Calculated properties

With mTASK, we obtain for ordered Cs0.5Na0.5Br (P4/nmm) (in the CsAgBr2 lattice) a hole mass (harmonic mean over directions) of 1.265 m_e.